Compound  System  Functional  Remark  Binding energy (positive if bound) relative to interstitial F 3.4 Å into the monoclinic HfO2 (Fermi level at the CBM of monoclinic HfO2) [eV]
an O vacancy with added F near the interface of monoclinic HfO2(001) on amorphous SiO2  1.5 Å into the monoclinic HfO2 from interface 1  HSE06 hybrid DFT  one site in one model; not checked against measurements  1.82